{"compound": "Ta", "space_group": "#229", "system": "one bromine atom captured by a single vacancy, Br next to 11 Ta", "method": "r²SCAN", "remark": "not checked against measurements", "ZPE-uncorrected E_bind(Br_i–vacancy) with attraction taken as positive [eV]": 4.78, "E_bind(Br_i–vacancy) incl. ZPE (attraction positive) [eV]": 4.81}
{"compound": "AuAl2", "space_group": "#225", "system": "V_Al–Br complex, Br next to 4 Au and 6 Al", "method": "r2SCAN+rVV10 on rescaled r2SCAN geometries", "remark": "not checked against measurements; the lowest interstitial has a host atom off its site, which may take a high barrier to reach; in the undisturbed crystal it would dissolve less, bind to vacancies much more strongly and perhaps move faster", "ZPE-uncorrected E_bind(Br_i–vacancy) with attraction taken as positive [eV]": 2.63, "vacancy trap binding energy for the bromine interstitial (attraction positive, r2SCAN ZPVE included) [eV]": 2.63}
{"compound": "VSi2", "space_group": "P6222", "system": "Br trapped at a vacancy of V, Br next to 4 V and 8 Si, one Si atom moved from its own site to a site of V", "method": "r2SCAN+rVV10 on rescaled r2SCAN geometries", "remark": "not checked against measurements; the lowest interstitial has a host atom off its site, which may take a high barrier to reach; in the undisturbed crystal it would dissolve less, bind to vacancies much more strongly and perhaps move faster", "ZPE-uncorrected E_bind(Br_i–vacancy) with attraction taken as positive [eV]": 4.05, "vacancy trap binding energy for the bromine interstitial (attraction positive, r2SCAN ZPVE included) [eV]": 4.05}